Computed values

## cubic perovskite CaSnO$_{3}$, pressurized to 1.5 GPa
GLLB-SC results
calculated smallest direct gap: 4.993 eV

## rhombohedral Al$_{2}$PAs (R3m, No. 160), biaxially strained by -2.4% in the (0001) plane
GGA-PBE results
volume: 21.4 Å³ per atom

## monoclinic CoPt$_{2}$NiSi$_{4}$ (Pm, No. 6), -3% [001] uniaxial strain
GGA-PBEsol results
lattice constant a: 5.333 Å
lattice constant b: 3.457 Å
lattice constant c: 5.664 Å
density: 9.862 g/cm³
mean distance to the nearest neighbour: 2.294 Å
shortest distance from Co to its first shell of neighbours: 2.246 Å

## trigonal CsAu$_{3}$PCl (P3m1, No. 156)
r2SCAN+D3(BJ) results
remark: doubtful: it relaxed to a cell whose proportions differ from the given one's by over 8%
hole mass (harmonic mean over directions): 0.327 m_e

## WVC2 (Pmm2), -2.25% biaxial strain in the (100) plane, other dimensions held
GGA-PBE results
mean distance to the nearest neighbour: 2.125 Å
shortest distance from W to its first shell of neighbours: 2.153 Å
longest distance from W to its first shell of neighbours: 2.158 Å

## orthorhombic WPtNi (Imm2, No. 44), strained +1.2% in shear between [001] and [100]
GGA-PBEsol results
mean distance to the nearest neighbour: 2.622 Å
shortest distance from Pt to its first shell of neighbours: 2.617 Å
longest distance from Pt to its first shell of neighbours: 2.715 Å

## rhombohedral PbIn$_{2}$ZrO$_{6}$ (R32, No. 155)
TPSS results
calculated band gap: 1.90 eV

## WMoO6 (P4cc), -2.4% biaxial strain in the (001) plane, other dimensions held
rSCAN results
calculated smallest direct gap: 1.298 eV

## Mg2SSe (R-3m), -1.2% biaxial strain in the (11-20) plane
mBJ results
hole mass (harmonic mean over directions): 0.498 m_e

## rhombohedral Hf$_{2}$Zr$_{3}$C$_{5}$ (R-3m, No. 166)
r2SCAN meta-GGA results
calculated band gap: 0.00 eV

## hexagonal TlCr$_{3}$TaO$_{9}$ (P-6c2, No. 188)
PBE+U results
net magnetic moment: 0.43 μB per atom

## cubic SiC$_{7}$ (P-43m, No. 215)
GGA-PBEsol results
volume: 6.8 Å³ per atom

## orthorhombic ZrTiGe$_{2}$Si$_{2}$ (F222, No. 22)
LAK results
calculated band gap: 0.00 eV

## hexagonal KLiTe$_{2}$ (P6$_{3}$/mmc, No. 194), pressurized to 3 GPa
GGA-PBEsol results
change in volume: -12.07 %

## trigonal MoWN$_{2}$ (P3m1, No. 156), biaxially strained by -1% in the (10-10) plane
GGA-PBE results
density of states within about 0.4 eV of the Fermi level: 0.446 states/eV per atom
energy relative to the unstrained cell: 4.912 meV/atom
mean in-plane stress, positive in tension: -7.767 GPa

## tetragonal Sn$_{2}$CS$_{2}$ (I4/mmm, No. 139)
GGA-PBEsol results
density of states within about 0.2 eV of the Fermi level: 0.281 states/eV per atom